Within r2SCAN with spin-orbit coupling, CdZn4Te4Se in Imm2 is found to have a Rashba contribution to the spin texture at the conduction band edge (r2SCAN) of 0.00 % and a valence-band-edge valley splitting calculated with r²SCAN of 0.000 meV.
Within r2SCAN with spin-orbit coupling, CuAu-I-type GaSb0.5As0.5 is found to have a Rashba contribution to the spin texture at the conduction band edge (r2SCAN) of 0.00 %, a proportion of conduction band edge spin polarization along one axis, r2SCAN meta-GGA of 50 %, an overall single-axis fraction of the CBM spin texture (r2SCAN) of 50 % and a valence-band-edge valley splitting calculated with r²SCAN of 0.000 meV.
Within r2SCAN with spin-orbit coupling, thallium lutetium telluride (TlLuTe2) in R-3m is found to have a Rashba contribution to the spin texture at the conduction band edge (r2SCAN) of 0.00 % and a valence-band-edge valley splitting calculated with r²SCAN of 0.000 meV.
Within r2SCAN with spin-orbit coupling, rubidium lead oxide (Rb2Pb2O3) in I213 is found to have a Rashba contribution to the spin texture at the conduction band edge (r2SCAN) of 0.00 %, a proportion of conduction band edge spin polarization along one axis, r2SCAN meta-GGA of 33 %, an overall single-axis fraction of the CBM spin texture (r2SCAN) of 33 % and a valence-band-edge valley splitting calculated with r²SCAN of 0.000 meV.